DFT results

According to DFT-PBEsol, the band of the antisymmetric Si-O stretch of O bonded to Hf and two Si (the higher in wavenumber of 2 such; one mode per cell) at the reacting site after the step HfCl4 → HfCl3* + Cl* on bare α-quartz SiO2(0001), closed by siloxane bridges (lateral cell size 1.4 nm²) (remark: the product may have lower forms) has an average length of the stretching bonds of 1.640 Å.
According to r2SCAN+rVV10, the band of the antisymmetric Si-C stretch of CH3 bonded to Si (mixed with the rock of CH3 bonded to Si; 2 modes per cell) at the reacting site after the step N-H* + SiMe3(NMe2) → N-SiMe3* + HNMe2 on (NH2 + H)/Si(100)-(2×1) with one pair on every dimer and all pairs oriented alike along the row (lateral cell size 1.2 nm²) (remark: the product may have lower forms) has an average length of the stretching bonds of 1.870 Å, an interatomic force constant along the bond axis, from the Cartesian Hessian of 14.6 eV/Å² and a portion of the band attributable to the stated motion of 51 %.
At the rev-vdW-DF2 level, the band of the symmetric N-H stretch of NH2 bonded to Mo (one mode per cell) at the reacting site after the step N-MoCl4* + NH3 → N-MoCl3(NH2)* + HCl (earlier: MoCl5 binds at N-H and loses Cl as HCl; one surface proton had also moved) on β-Si3N4(0001) with 6.0 NH2/nm² and 6.0 NH/nm² (lateral cell size 1.5 nm²) (remark: the product may have lower forms) shows an average length of the stretching bonds of 1.023 Å.
According to r2SCAN+rVV10, the band of the O-H stretch of weakly hydrogen-bonded OH bonded to two Al (3 modes per cell) at the reacting site after the step O-H* + MoCl5 → O-MoCl4* + HCl on OH-terminated α-Al2O3(0001) with 15.3 bridging OH nm⁻² (lateral cell size 1.4 nm²) (remark: the product may have lower forms) has an average length of the stretching bonds of 0.964 Å, an interatomic force constant along the bond axis, from the Cartesian Hessian of 47.6 eV/Å² and a d_HB(H···Cl) of 2.37 Å.